Calculated properties

Q: What does r2SCAN on HSE06 geometries give for an indium substitutional on zinc next to a silver substitutional on zinc in wurtzite ZnO (charge +1, spin 1/2, about C1 symmetry, nucleus: O with 3 Zn at 1.97 to 1.98 Å and 1 Ag at 2.19 Å, 2.19 Å from the atom with the most spin) (remark: in a test radical the isotropic part was over 25% off the all-electron value)?
A: The isotropic hyperfine interaction with the oxygen-17 nucleus is -46.9 MHz and the anisotropic ¹⁷O hyperfine coupling constant b (A∥ = a + 2b) is -27.8 MHz.

Q: What does HSE06 hybrid DFT give for interstitial O near the interface of amorphous HfO2 on amorphous In3GaZn2O8 (0.5 Å into the amorphous In3GaZn2O8 from interface 2, bonded to 1 Hf + 1 O + 2 Zn at charge 0, bonded to 2 Hf + 1 Zn at charge -2) (remark: one site in one model; a metastable level; the glass itself may hold the carrier; includes a wider rearrangement of the stack; the defect moves or rebonds away from this site; this method missed its lab check)?
A: The (0/-1) charge transition level above the VBM of amorphous In$_3$GaZn$_2$O$_8$ is 2.23 eV, the (0/-1) charge transition level below the CBM of amorphous In$_3$GaZn$_2$O$_8$ is 0.04 eV, the (0/-1) charge transition level above the VBM of amorphous HfO$_2$ is 2.21 eV and the (0/-1) charge transition level below the CBM of amorphous HfO$_2$ is 3.34 eV.

Q: What does optB88-vdW//rev-vdW-DF2 give for the reaction Rh(EtCp)(chd)* → Rh(EtCp)* + chd* on Rh(111) precovered with 10.2 H per nm² (1.57 nm² cell, chd: 1,3-cyclohexadiene) (remark: the same calculation in rev-vdW-DF2 missed its lab check on clean surfaces' barriers; DFT didn't follow the whole path)?
A: The activation energy (E$_a$) relative to the adsorbed reactant state is 2.27 eV and the transition-state energy relative to the gas-phase reactant is 0.90 eV.

Q: What does rev-vdW-DF2 give for atomic H coadsorbed with a pre-existing O adlayer (22.3 atoms nm⁻²) on Al-terminated RuAl(100) (1.07 nm² cell) (remark: the surface itself rearranges; may include a further rebuilding of the surface)?
A: The q$_{Bader}$(ads) is -0.18 e, the adsorption-induced work function shift Δφ is 0.01 eV and the largest harmonic frequency of the adsorbed species is 1895 cm⁻¹.

Task: estimate the HSE06 on r2SCAN geometries result for an In atom (with a share of the trapped electrons; neighbours O at 2.13, 2.14 and 2.15 Å; nearest metal Zn at 2.50 Å; 3.14 Å from the defect) at interstitial H (charge -1; as a hydroxyl; nearest metals Zn at 2.5 Å, Zn at 2.6 Å, Zn at 2.6 Å, Zn at 2.7 Å and In at 2.7 Å) in a-In-Zn-O (cation ratio In:Zn = 1:5) (remark: such values missed their lab check, which had only other elements; a learned potential made the glass; it may ionize in a larger cell; metals trap two of the electrons, and in HSE06 such forms are almost never as stable as charge +1; includes a lasting rearrangement of the glass).
Answer: ¹¹⁵In NQCC (C_Q) 358 MHz and quadrupole asymmetry parameter η 0.59

Q: What does binary-encounter-Bethe (BEB) theory on G0W0 levels//ωB97X-D3(BJ) give for gaseous BCl2(NEt2) (name: dichloro(diethylamino)borane) (remark: not checked against measurements)?
A: The k$_{iz}$ (Maxwellian, T$_e$ = 2 eV) is 3.8e-16 m³/s, the k$_{iz}$ (Maxwellian, T$_e$ = 3 eV) is 3.6e-15 m³/s, the k$_{iz}$ (Maxwellian, T$_e$ = 5 eV) is 2.6e-14 m³/s and the k$_{iz}$ (Maxwellian, T$_e$ = 10 eV) is 1.5e-13 m³/s.

Q: What does r2SCAN meta-GGA give for F at the Ta-terminated Cu(111)/B1-TaN(111) coincidence interface (one solute atom per 0.72 nm², matched at 13:9 surface cells, rotated by 13.9°, TaN strained by -2.3% and -2.3%) (remark: not checked against measurements; an idealized interface, with no sites tried inside the TaN; the partner has distorted)?
A: The segregation energy at the most stable site, relative to a substitutional site in bulk Cu (negative = favorable segregation) is -1.49 eV.

Q: What does RPBE//rev-vdW-DF2 give for SiCl$_2$OCH$_3$(ads) → SiClOCH$_3$(ads) + Cl(ads) on clean Si-terminated ZrSi$_2$(021), axes c < a < b (remark: not checked against measurements)?
A: The Δ$_r$E for separately adsorbed species is -0.36 eV.

Task: estimate the HSE06 hybrid DFT result for a lanthanum substitutional on hafnium in HfO$_2$ [Pca2$_1$] (net spin 1 μB at charge 0 and 0 μB at charge -1) (remark: the same atoms are lower as another defect; from an extrapolated curve; such values missed their lab check).
Answer: reorganization energy in charge state 0, from the optimized geometry of charge state -1 1.06 eV and S (q = 0, from the q = -1 geometry) 31

Task: estimate the PBEsol on rescaled r2SCAN geometries result for an extra He atom in amorphous Ti42Si8N50 (mean over cells, without zero-point energy) (remark: not checked against measurements; a cell of the glass isn't fully settled; the settled glass's own saddles weren't calculated, which makes the barrier unsure; for H in metallic glasses such barriers are mostly above the measured ones; a learned potential made the glass).
Answer: activation energy for helium permeation per atom, relative to the gas 2.41 eV

Task: estimate the HSE06 hybrid DFT result for a Ge dangling bond (backed by two Ge and one O) with added OH near the interface of GeO2 on Ge(001) (0.8 Å into the Ge from interface 1) (remark: one site in one model; the site was built around H, so may be tight; a lower structure may be missing; the passivant also bonds to other atoms; its depth differs with its charge; not checked against measurements).
Answer: passivation reaction energy (negative if exothermic) exchanging atoms with O$_2$ molecules and H$_2$ molecules at a Fermi level at mid-gap of Ge -3.23 eV and ΔE$_{pass}$ (from H$_2$O, 1/2 H$_2$ released, E$_F$ at Ge midgap, negative if exothermic) -0.61 eV

Task: estimate the r2SCAN+rVV10 result for MoCl$_5$ on fluorinated cubic bixbyite In$_2$O$_3$(111) with F_br at 3.4 nm⁻² (coverage 0.56 per nm², intact) (remark: at best metastable, as a reacted form is lower in r2SCAN+rVV10; a bond of the surface opens).
Answer: d$_{min}$(Cl_ads-In_surf) 2.48 Å, d$_{min}$(Mo_ads-O_surf) 1.82 Å and largest change in Mo-Cl bond length on adsorption 0.271 Å

Task: estimate the CCSD(T)//ωB97X-D3(BJ) result for the gas-phase ion-pair formation e⁻ + SiMe3(OiPr) → SiMe2(OiPr)⁺ + CH3⁻ + e⁻ (remark: not checked against measurements).
Answer: thermochemical threshold at 0 K 9.78 eV

Q: What does r2SCAN+rVV10//rev-vdW-DF2 give for SiF$_3$N(CH$_3$)$_2$* dissociation to SiF$_2$N(CH$_3$)$_2$* and F* on NiSi(010) with mixed Ni/Si termination (indexed with b < a < c) (remark: the same calculation in rev-vdW-DF2 missed its lab check)?
A: The activation energy (E$_a$) relative to the adsorbed reactant state is 0.38 eV and the transition-state energy relative to the gas-phase reactant is -0.41 eV.

Task: estimate the r2SCAN meta-GGA result for a single interstitial Ni atom in a-Al$_3$O$_3$N (charge -1, mean over cells' lowest sites) (remark: this method missed its lab check; a learned potential made the glass).
Answer: nearest-neighbour distance from Ni 1.98 Å

Task: estimate the r2SCAN+rVV10 result for yttrium and molybdenum co-doped o-HfO$_2$ (Pbcn), dopant contents 6.25% Y and 3.12% Mo of cation sites (stress-free, one quasi-random Hf29Y2MoO64 cell).
Answer: average AIM (Bader) charge of Y 2.26 e, average AIM (Bader) charge of Hf 2.73 e, average AIM (Bader) charge of Mo 2.90 e and average AIM (Bader) charge of O -1.35 e